Computed values

LDA run on CdCr2Te4 (Fd-3m) finished: electronic DOS in a window of about ±0.4 eV centered on the Fermi energy = 0.248 states/eV per atom, spin polarisation of the electronic states near the Fermi level = 39.28 %, maximum site-projected spin moment = 2.915 μB
r²SCAN+rVV10 run on trigonal S1 Sb4 Se1 (#164), with the lattice vectors of Bi₄SeS (remark: doubtful) finished: electronic DOS in a window of about ±0.4 eV centered on the Fermi energy = 0.441 states/eV per atom
r²SCAN+rVV10 run on MoTe2 (P21/m), -2.4% biaxial strain in the (001) plane finished: electronic DOS in a window of about ±0.4 eV centered on the Fermi energy = 0.296 states/eV per atom
LDA run on orthorhombic Nb1 Se8 W3 (#25) finished: electronic DOS in a window of about ±0.4 eV centered on the Fermi energy = 0.259 states/eV per atom
r2SCAN run on cubic Co7 Ge6 V4 (#229) finished: electronic DOS in a window of about ±0.4 eV centered on the Fermi energy = 0.629 states/eV per atom, spin polarisation of the electronic states near the Fermi level = 24.61 %, maximum site-projected spin moment = 1.412 μB
LDA run on monoclinic C5 Ge3 Pb1 Si7 (#6) finished: electronic DOS in a window of about ±0.4 eV centered on the Fermi energy = 0.200 states/eV per atom
PBE run on Fe7Al2Ga2 (P-6m2) finished: electronic DOS in a window of about ±0.4 eV centered on the Fermi energy = 0.878 states/eV per atom, spin polarisation of the electronic states near the Fermi level = -39.64 %, maximum site-projected spin moment = 2.344 μB
BLYP run on orthorhombic C3 Nb1 Ta2 (#46) finished: electronic DOS in a window of about ±0.4 eV centered on the Fermi energy = 0.558 states/eV per atom
WC run on hexagonal Mg2 Pt1 (#180), biaxial ε∥ = +1%, (101̄0) plane finished: electronic DOS in a window of about ±0.4 eV centered on the Fermi energy = 0.341 states/eV per atom
PBEsol run on cubic Fe1 Ga4 Mn1 O8 (#216), uniaxial strain ε = -1.2% along [110] (remark: not the ground state; doubtful) finished: electronic DOS in a window of about ±0.4 eV centered on the Fermi energy = 0.207 states/eV per atom, spin polarisation of the electronic states near the Fermi level = -95.53 %
rVV10 run on tetragonal Cr1 N1 (#139) (remark: doubtful) finished: electronic DOS in a window of about ±0.4 eV centered on the Fermi energy = 0.451 states/eV per atom
PBE+D3(BJ) run on monoclinic Mo2 O7 Se1 V1 W1 (#8) finished: electronic DOS in a window of about ±0.4 eV centered on the Fermi energy = 0.180 states/eV per atom
LDA run on hexagonal Fe1 Ge2 Mn1 (#191), biaxial ε∥ = +1%, (0001) plane finished: electronic DOS in a window of about ±0.4 eV centered on the Fermi energy = 0.942 states/eV per atom, spin polarisation of the electronic states near the Fermi level = -15.15 %, maximum site-projected spin moment = 1.437 μB, E_strain = 3.385 meV per atom, average in-plane stress (tensile positive) = 3.770 GPa
PBE run on ZrNb2N3 (P-62m) finished: electronic DOS in a window of about ±0.4 eV centered on the Fermi energy = 0.341 states/eV per atom
PBE run on hexagonal Al9 Co2 Eu1 (#191), at 5 GPa (remark: doubtful) finished: electronic DOS in a window of about ±0.4 eV centered on the Fermi energy = 0.480 states/eV per atom, spin polarisation of the electronic states near the Fermi level = 56.66 %
GFN1-xTB (tight binding) run on TaMo3S8 (Imm2), -0.5% uniaxial strain along [001] finished: electronic DOS in a window of about ±0.4 eV centered on the Fermi energy = 0.296 states/eV per atom, E_strain = 0.206 meV per atom, longitudinal stress in uniaxial tension (+) or compression (−) = -0.736 GPa